[HSE06+BSE] trigonal ScInAl2O6 (scandium indium aluminum oxide) (space group P-3m1), pressure: 12 GPa: index of refraction at 589 nm (excitons included) = 1.974